With optB88-vdW, we obtain for In3Al5 [P2/m, no. 10] (remark: doubtful: the cells may differ in a second way, such as a distortion that only some of them made, so their differences needn't come from the stated change) a near-Fermi-level density of states (DOS, window half-width ≈ 0.2 eV) of 0.397 states/eV per atom.
With LDA, we obtain for Te [Pm-3m, no. 221] (at 4.5 gigapascals) a near-Fermi-level density of states (DOS, window half-width ≈ 0.2 eV) of 0.528 states/eV per atom.
Calculations on Ba2FeNbO6 [Amm2, no. 38] with PBE yield a near-Fermi-level density of states (DOS, window half-width ≈ 0.2 eV) of 0.239 states/eV per atom, a spin polarisation in the vicinity of the Fermi level of -53.32 % and a maximum spin magnetic moment on a single atom of 3.552 Bohr magnetons.
Calculations on PtIrAlAs [Pmn21, no. 31] with PBE yield a near-Fermi-level density of states (DOS, window half-width ≈ 0.2 eV) of 0.249 states/eV per atom.
Calculations on an atomically thin sheet of SnTa2S4Se2 with PBEsol yield a near-Fermi-level density of states (DOS, window half-width ≈ 0.2 eV) of 0.270 states/eV per atom.
Calculations on Sr2VPtO6 [P4/mmm, no. 123] with LDA (remark: doubtful) yield a near-Fermi-level density of states (DOS, window half-width ≈ 0.2 eV) of 0.179 states/eV per atom and a maximum spin magnetic moment on a single atom of 0.001 Bohr magnetons.
With LDA, we obtain for Co2Ni [P4/nmm, no. 129] a near-Fermi-level density of states (DOS, window half-width ≈ 0.2 eV) of 1.115 states/eV per atom, a spin polarisation in the vicinity of the Fermi level of -61.58 % and a maximum spin magnetic moment on a single atom of 1.557 Bohr magnetons.
Calculations on ZrPtSi2 [Pmn21, no. 31] ((001) biaxial strain, ε = +3%) with PBEsol yield a near-Fermi-level density of states (DOS, window half-width ≈ 0.2 eV) of 0.298 states/eV per atom, a strain energy per atom of 24.26 meV per atom and a mean in-plane stress σ∥ (positive = tensile) of 7.969 GPa.